{"formula": "AgCoSc₂", "sg": "P4/mmm", "xc": "MS-PBEl", "electronic DOS in a window of about ±0.2 eV centered on the Fermi energy [states/eV per atom]": 0.614, "mean Fermi speed [10⁵ m/s]": 4.754, "spin polarization P close to the Fermi level [%]": 11.99, "largest atomic spin magnetic moment [Bohr magnetons]": 1.364}
{"formula": "Rh₅Nb", "sg": "Cmmm", "xc": "PBEsol", "electronic DOS in a window of about ±0.2 eV centered on the Fermi energy [states/eV per atom]": 0.812, "shear modulus (VRH average) [GPa]": 156.8, "polycrystalline Young's modulus (Hill) [GPa]": 396.7, "ν_VRH": 0.265, "vL (polycrystal) [km s⁻¹]": 6.395, "polycrystalline transverse sound velocity [km s⁻¹]": 3.616}
{"formula": "TlTi₂", "sg": "I4/mmm", "xc": "PBEsol", "electronic DOS in a window of about ±0.2 eV centered on the Fermi energy [states/eV per atom]": 0.841, "mean Fermi speed [10⁵ m/s]": 2.824}
{"formula": "RhMo", "sg": "P4/mmm", "xc": "HSE06", "electronic DOS in a window of about ±0.2 eV centered on the Fermi energy [states/eV per atom]": 0.393, "mean Fermi speed [10⁵ m/s]": 9.151}
{"formula": "CuPdCa₂N₂", "sg": "Pmmm", "xc": "MS1", "electronic DOS in a window of about ±0.2 eV centered on the Fermi energy [states/eV per atom]": 0.329}
{"formula": "Cu₂Ti₂C", "sg": "R3̄m", "case": "cell parameters taken from Ti₂Au₂C", "xc": "r2SCAN", "electronic DOS in a window of about ±0.2 eV centered on the Fermi energy [states/eV per atom]": 0.531, "isotropically averaged Drude plasma energy [eV]": 2.059, "free-carrier plasma energy in the ab plane [eV]": 1.854, "bare c-axis plasma frequency ωp,c [eV]": 2.417, "ρ0λ averaged over transport directions [10⁻¹⁶ Ω m²]": 30.82, "resistivity–mean free path product in the basal plane [10⁻¹⁶ Ω m²]": 36.86}
{"formula": "Zr2CO", "sg": "R-3m", "xc": "PBEsol", "electronic DOS in a window of about ±0.2 eV centered on the Fermi energy [states/eV per atom]": 0.296, "mean Fermi speed [10⁵ m/s]": 6.702, "shear modulus (VRH average) [GPa]": 121.6, "polycrystalline Young's modulus (Hill) [GPa]": 307.1, "single-crystal elastic constant C11 [GPa]": 390.4, "single-crystal elastic constant C12 [GPa]": 133.5}
{"formula": "Pd₂Nb", "sg": "I4/mmm", "xc": "r²SCAN+SOC", "electronic DOS in a window of about ±0.2 eV centered on the Fermi energy [states/eV per atom]": 0.616, "mean Fermi speed [10⁵ m/s]": 3.646}
{"formula": "TiCu2", "sg": "Fd-3m", "xc": "PBEsol", "electronic DOS in a window of about ±0.2 eV centered on the Fermi energy [states/eV per atom]": 1.219, "spin polarization P close to the Fermi level [%]": 40.71, "shear modulus (VRH average) [GPa]": 60.35, "polycrystalline Young's modulus (Hill) [GPa]": 159.5, "isotropically averaged Drude plasma energy [eV]": 3.550, "ρ0λ averaged over transport directions [10⁻¹⁶ Ω m²]": 11.94}
{"formula": "PtZn2In", "sg": "I-4m2", "xc": "r²SCAN+SOC", "electronic DOS in a window of about ±0.2 eV centered on the Fermi energy [states/eV per atom]": 0.160, "mean Fermi speed [10⁵ m/s]": 11.82}
{"formula": "YTi2Ga4", "sg": "I4/mmm", "xc": "AM05", "remark": "doubtful: the average over energy may be far from the value at the Fermi level itself, and can even change the other way", "electronic DOS in a window of about ±0.2 eV centered on the Fermi energy [states/eV per atom]": 0.806}
{"formula": "WMoTi₄C₄", "sg": "Pm", "case": "(001) in-plane biaxial strain of +1.5%, no out-of-plane cell relaxation", "xc": "r²SCAN+rVV10", "electronic DOS in a window of about ±0.2 eV centered on the Fermi energy [states/eV per atom]": 0.303}
{"formula": "Cr₃Ti", "sg": "Immm", "xc": "OFR2", "electronic DOS in a window of about ±0.2 eV centered on the Fermi energy [states/eV per atom]": 0.835, "mean Fermi speed [10⁵ m/s]": 3.408}
{"formula": "Rh₄Ti₂SiGe", "sg": "Cmmm", "case": "(001)-plane biaxial strain: -0.75%", "xc": "HSE06", "electronic DOS in a window of about ±0.2 eV centered on the Fermi energy [states/eV per atom]": 0.119, "strain-induced change in total energy [meV per atom]": 2.626, "average of the two in-plane principal stresses (tension taken as positive) [GPa]": -4.118}
{"formula": "Hf2O", "sg": "P-3m1", "xc": "HSE12s", "electronic DOS in a window of about ±0.2 eV centered on the Fermi energy [states/eV per atom]": 0.193, "mean Fermi speed [10⁵ m/s]": 7.726}
{"formula": "InB3PSb3", "sg": "Pmm2", "xc": "r²SCAN+rVV10", "electronic DOS in a window of about ±0.2 eV centered on the Fermi energy [states/eV per atom]": 0.235}